Calculated properties

Formula  Space group  Case  Functional  Remark  Result
wurtzite gallium mononitride  No. 186  B–Ca defect pair (BGa–CaGa), charge 0, Cs symmetry, local vibrational mode: the 3rd highest of 9, mostly of atoms other than the defect's B  HSE06 at r2SCAN's lattice  -  wave number within the harmonic approximation 848 1/cm
4H-carborundum  No. 186  N–N defect pair (N_C–N_i), 4H polytype, charge +1, Cs symmetry, local vibrational mode: the highest of 5, mainly a stretch of C-N  r2SCAN  -  wave number within the harmonic approximation 1309 1/cm; harmonic frequency with ¹⁵N substituted for ¹⁴N at both N atoms of the defect 1289 1/cm; harmonic LVM frequency ω with ¹³C instead of ¹²C at one C neighbor 1.39 Å from the defect N atom 1282 1/cm
(101) face of α-cristobalite SiO2 bearing 2.4 –OSi(CH3)3 and 2.4 –OH groups per square nanometer  -  band of the Hf-Cl stretch of Cl bonded to Hf (2 modes per cell) at the reacting site after the step O-H* + HfCl4 → O-HfCl3* + HCl, cell area 1.6 nm²  rev-vdW-DF2  such values missed their lab check in r2SCAN+rVV10; one of several forms of this termination; the product may have lower forms; less sure, as it couples to atoms that were held  intensity-weighted band center in the harmonic approximation 377 1/cm
otherwise clean Si(111)-2×2 with adatoms  -  band of the bend of SiH bonded to four Si (mixed with the bend of GeH bonded to three Si; 2 modes per cell) at the reacting site before the step H* + H* → H2(g) (at an adatom and the nearest rest atom (Si-H and Ge-H)), cell area 1.5 nm²  PBEsol  -  intensity-weighted band center in the harmonic approximation 540 1/cm
HfZrO4  Pc  C on O's site next to Ta on Hf's site, polar orthorhombic phase, Hf and Zr in alternate (001) planes, charge +3, at a 3-fold site of O, C1 symmetry, local vibrational mode: the only one  RPBE at r2SCAN's lattice  its lab check passed, but had no case like this  wave number within the harmonic approximation 948 1/cm
cubic yttrium(III) oxide  -  O interstitial (O_i), charge +1, C1 symmetry, local vibrational mode: the only one, mainly a stretch of O-O  PBEsol at r2SCAN's lattice  its lab check passed, but had no case like this  wave number within the harmonic approximation 1012 1/cm
hydroxylated monoclinic HfO2(-111) slab carrying 2.3 bridging and 2.3 terminal OH groups per square nanometer  -  band of the symmetric Ru-C stretch of CH bonded to two C and Ru (one mode per cell) at the reacting site after the step O-H* + RuCp2 → O-Ru(C5H5)* + CpH, cell area 1.3 nm²  rev-vdW-DF2  such values missed their lab check in r2SCAN+rVV10; the product may have lower forms  wave number (harmonic) 394 1/cm
α-aluminium oxide  No. 167  C–C defect pair (CAl–CAl), charge -2, Ci symmetry, local vibrational mode: the 4th highest of 5, shared by the defect's C and C  r2SCAN  its lab check passed, but had no case like this  wave number within the harmonic approximation 1034 1/cm; harmonic wavenumber for ¹²C → ¹³C isotopic substitution at both C sites of the defect 1011 1/cm
bare (0001)-oriented Ru  -  band of the rock of CH3 bonded to C (mixed with the wag of CH2 bonded to C and Zn; the 2nd highest in wavenumber of 4 such; one mode per cell) at the reacting site after the step ZnEt2 → ZnEt* + Et*, cell area 1.0 nm²  PBEsol  such values missed their lab check in r2SCAN+rVV10; the product may have lower forms  wave number (harmonic) 1098 1/cm
β-Si3N4(0001) with 6.0 NH2/nm² and 6.0 NH/nm²  -  band of the symmetric C-H stretch of CH2 bonded to C and Ru (2 modes per cell) at the reacting site after the step Ru(dmbd)(CO)3 → Ru(dmbd)(CO)2* + CO (dmbd = 2,3-dimethylbutadiene), cell area 1.5 nm²  rev-vdW-DF2  such values missed their lab check in r2SCAN+rVV10; the product may have lower forms  intensity-weighted band center in the harmonic approximation 3002 1/cm
a-InGaZnO4 terminated by OH at an areal density of 6.9 nm⁻²  -  band of the bend of OH bonded to Hf and In (the lower in wavenumber of 2 such; one mode per cell) at the reacting site before the step O-H* + O-HfCl3* → (O)2HfCl2* + HCl (earlier: HfCl4 binds at O-H and loses Cl as HCl), cell area 1.2 nm²  r2SCAN+rVV10  such values missed their lab check in r2SCAN+rVV10; one small patch, and a learned potential made the glass  wave number (harmonic) 871 1/cm; harmonic wavenumber after deuteration (H → D) 635 1/cm
Si0.5Ge0.5(100) in which the dimer Si carries OH and the dimer Ge carries H, alternating sides along the row  -  band of the O-H stretch of OH bonded to Si (3 modes per cell) at the reacting site before the step O-H* + SiMe3(NMe2) → O-SiMe3* + HNMe2, cell area 1.2 nm²  PBEsol  one random arrangement of the alloy  intensity-weighted band center in the harmonic approximation 3692 1/cm
Mo(110), with half a layer of O in threefold hollows (2×1)  -  band of the rock of CH3 bonded to N (mixed with the antisymmetric N-C stretch of CH3 bonded to N; the 3rd highest in wavenumber of 4 such; 2 modes per cell) at the reacting site after the step SiMe3(NMe2) → SiMe3* + NMe2*, 1.1 nm² cell  PBEsol  such values missed their lab check in r2SCAN+rVV10; the product may have lower forms  intensity-weighted band center in the harmonic approximation 1062 1/cm
2H-tungsten(IV) sulfide  No. 194  C–C defect pair (CS–CS), 2H polytype, at the measured lattice, charge -1, D3h symmetry, local vibrational mode: the highest of 5, shared by the defect's C and C, 2-fold degenerate  r2SCAN  -  wave number within the harmonic approximation 724 1/cm; harmonic vibrational frequency ω calculated with the smaller number of displacements used for comparing DFT functionals 726 1/cm; harmonic wavenumber for ¹²C → ¹³C isotopic substitution at both C sites of the defect 697 1/cm
zincblende gallium monoarsenide  -  Mg–O defect pair (MgGa–OAs), charge -2, Cs symmetry, local vibrational mode: the highest of 3  RPBE at r2SCAN's lattice  -  harmonic vibrational frequency (64-site supercell, single k-point) 481 1/cm
bare Ir(111)  -  band of the Ir-H stretch of IrH bonded to 9 Ir and Si (one mode per cell) at the reacting site after the step SiH3* → SiH2* + H* (earlier: SiH4 dissociates at its bond to H), 1.0 nm² cell  PBEsol  such values missed their lab check in r2SCAN+rVV10; one H had left the Si atom beforehand, which the equation doesn't show; the product may have lower forms  wave number (harmonic) 2113 1/cm
diamond-cubic Ge  Fd-3m  S on Ge's site next to interstitial O, at the measured lattice, charge +1, Cs symmetry, local vibrational mode: the 3rd highest of 3  r2SCAN  the cell may be too small  wave number within the harmonic approximation 315 1/cm; harmonic vibrational frequency (64-site supercell, single k-point) 306 1/cm; harmonic frequency with ³⁴S substituted for the defect's ³²S 308 1/cm
bare (111)-oriented Rh  -  band of the antisymmetric C-H stretch of CH3 bonded to Si (6 modes per cell) at the reacting site after the step SiMe3(NMe2) → SiMe3* + NMe2*, cell area 1.0 nm²  rev-vdW-DF2  such values missed their lab check in r2SCAN+rVV10; the product may have lower forms  intensity-weighted band center in the harmonic approximation 2982 1/cm
zincblende gallium monophosphide  -  O–O defect pair (OP–OP), charge +2, C2v symmetry, local vibrational mode: the 3rd highest of 6 found about its light atoms, shared by the defect's O and O  r2SCAN  may lie within the host's longitudinal optical band  wave number within the harmonic approximation 419 1/cm; harmonic vibrational frequency (64-site supercell, single k-point) 416 1/cm; vibrational frequency in the harmonic approximation with both oxygen atoms of the defect as oxygen-18 rather than oxygen-16 402 1/cm
bare (111)-oriented Al  -  band of the symmetric Ru-Al stretch of Al bonded to eight Al and Ru (mixed with the motion of the slab's own bonds; one mode per cell) at the reacting site after the step RuCp2 → Ru(C5H5)* + C5H5*, cell area 1.1 nm²  rev-vdW-DF2  such values missed their lab check in r2SCAN+rVV10; the product may have lower forms; less sure, as it couples to atoms that were held  wave number (harmonic) 396 1/cm
bare (110)-oriented Ta  -  band of the bend of CH bonded to two C and two Ta (mixed with the C-C stretch of CH bonded to two C and two Ta; the 6th highest in wavenumber of 9 such; 3 modes per cell) at the reacting site after the step RuCp2 → Ru(C5H5)* + C5H5*, cell area 1.2 nm²  r2SCAN+rVV10  such values missed their lab check in r2SCAN+rVV10; the product may have lower forms  intensity-weighted band center in the harmonic approximation 879 1/cm; harmonic wavenumber after deuteration (H → D) 727 1/cm
hexagonal lanthanum(III) oxide  -  H–O defect pair (H_i–O_i), charge -1, at a 6-fold site of O, C2h symmetry, local vibrational mode: the 2nd highest of 5, an asymmetric O-H-O stretch  RPBE at r2SCAN's lattice  the structure may be metastable in r2SCAN  harmonic vibrational frequency (70-site supercell, single k-point) 1251 1/cm
bare rutile SnO2(110)  -  band of the Sn-O stretch of O bonded to Hf and two Sn (mixed with the skeletal bend at Hf bonded to three Cl and three O; skeletal bend at Sn bonded to six O; one mode per cell) at the reacting site after the step HfCl4 → HfCl3* + Cl*, 1.3 nm² cell  rev-vdW-DF2  such values missed their lab check in r2SCAN+rVV10; the product may have lower forms; less sure, as it couples to atoms that were held  wave number (harmonic) 455 1/cm